Calculated properties

We ran hybrid DFT (HSE06) on C<sub>13</sub>H<sub>9</sub>ClFNO (space group Cc) and found that its calculated direct gap E<sub>g</sub>^dir is 4.70 eV and its calculated SOC-corrected band gap is 4.61 eV. When Cs2NbBrCl6 (space group P-1) is calculated with hybrid DFT (HSE06), the calculated direct gap E<sub>g</sub>^dir is 1.57 eV and the calculated SOC-corrected band gap is 1.47 eV. We ran hybrid DFT (HSE06) on Mn(VO)<sub>2</sub>(PO<sub>4</sub>)<sub>2</sub>·4H<sub>2</sub>O (space group I4/m) and found that its calculated direct gap E<sub>g</sub>^dir is 3.78 eV. We ran DFT (r2SCAN) on BaSr<sub>2</sub>Y<sub>2</sub>Cu<sub>2</sub>PtO<sub>10</sub> (space group Cm) and found that its calculated direct gap E<sub>g</sub>^dir is 1.62 eV and its calculated SOC-corrected band gap is 1.42 eV. We ran hybrid DFT (HSE06) on CuSbF<sub>7</sub> (space group Imma) and found that its calculated direct gap E<sub>g</sub>^dir is 4.92 eV and its calculated SOC-corrected band gap is 4.87 eV. When CsIBr<sub>6</sub> (space group C2/m) is calculated with r2SCAN+rVV10, the calculated direct gap E<sub>g</sub>^dir is 1.20 eV and the calculated SOC-corrected band gap is 1.11 eV. When LaCrTiO<sub>6</sub> (space group P-31c) is calculated with hybrid DFT (HSE06), the calculated direct gap E<sub>g</sub>^dir is 2.00 eV. When Rb<sub>2</sub>NbCl<sub>6</sub> (space group I4/mmm) is calculated with hybrid DFT (HSE06), the calculated direct gap E<sub>g</sub>^dir is 1.58 eV. When Na<sub>3</sub>PrTb<sub>2</sub>Te<sub>6</sub> (space group C2/m) is calculated with hybrid DFT (HSE06) (remark: 4f levels left out), the calculated direct gap E<sub>g</sub>^dir is 2.34 eV, the calculated SOC-corrected band gap is 1.43 eV and the calculated spin-orbit-corrected direct band-gap energy is 2.21 eV. We ran r2SCAN+rVV10 on C<sub>2</sub>H<sub>8</sub>Li<sub>2</sub>N<sub>8</sub>O<sub>8</sub> (space group C2/c) and found that its calculated direct gap E<sub>g</sub>^dir is 1.62 eV. We ran hybrid DFT (HSE06) on RbTlAg<sub>2</sub>Cl<sub>6</sub> (space group R3) and found that its calculated direct gap E<sub>g</sub>^dir is 1.85 eV, its calculated SOC-corrected band gap is 1.81 eV and its calculated spin-orbit-corrected direct band-gap energy is 1.84 eV. We ran hybrid DFT (HSE06) on K<sub>2</sub>MgBe<sub>2</sub>Se<sub>4</sub> (space group C2/m) and found that its calculated direct gap E<sub>g</sub>^dir is 3.62 eV and its calculated SOC-corrected band gap is 3.61 eV. When CsKCeBr6 (space group P-31c) is calculated with hybrid DFT (HSE06), the calculated direct gap E<sub>g</sub>^dir is 2.70 eV and the calculated SOC-corrected band gap is 2.57 eV. We ran hybrid DFT (HSE06) on C<sub>10</sub>H<sub>10</sub>Br<sub>2</sub>N<sub>2</sub>O<sub>3</sub> (space group P-1) and found that its calculated direct gap E<sub>g</sub>^dir is 4.29 eV and its calculated SOC-corrected band gap is 4.13 eV. When AcUS<sub>4</sub> (space group C2/c) is calculated with r2SCAN+rVV10, the calculated direct gap E<sub>g</sub>^dir is 1.03 eV and the calculated SOC-corrected band gap is 0.86 eV. When AgPd(SO4)2 (space group P-1) is calculated with hybrid DFT (HSE06), the calculated direct gap E<sub>g</sub>^dir is 2.28 eV. We ran hybrid DFT (HSE06) on CsPaIrO<sub>6</sub> (space group Imma) and found that its calculated direct gap E<sub>g</sub>^dir is 1.62 eV. We ran hybrid DFT (HSE06) on Sr<sub>2</sub>Mn<sub>2</sub>O<sub>5</sub> (space group Pbam) and found that its calculated direct gap E<sub>g</sub>^dir is 3.16 eV. When Tl<sub>3</sub>U<sub>2</sub>PuSe<sub>6</sub> (space group C2/m) is calculated with hybrid DFT (HSE06), the calculated direct gap E<sub>g</sub>^dir is 1.04 eV. We ran hybrid DFT (HSE06) on Pm<sub>3</sub>DyO<sub>6</sub> (space group R-3) (remark: 4f levels left out) and found that its calculated direct gap E<sub>g</sub>^dir is 5.47 eV. We ran hybrid DFT (HSE06) on CaVAs<sub>2</sub>O<sub>7</sub> (space group P2<sub>1</sub>/c) and found that its calculated direct gap E<sub>g</sub>^dir is 3.79 eV. When Na3LaNd2Se6 (space group C2/m) is calculated with hybrid DFT (HSE06) (remark: 4f levels left out), the calculated direct gap E<sub>g</sub>^dir is 2.97 eV. We ran hybrid DFT (HSE06) on RbNaTiO<sub>3</sub> (space group C2/c) and found that its calculated direct gap E<sub>g</sub>^dir is 5.39 eV and its calculated SOC-corrected band gap is 5.32 eV. We ran hybrid DFT (HSE06) on Pr2(CN2)3 (space group C2/m) (remark: 4f levels left out) and found that its calculated direct gap E<sub>g</sub>^dir is 3.67 eV.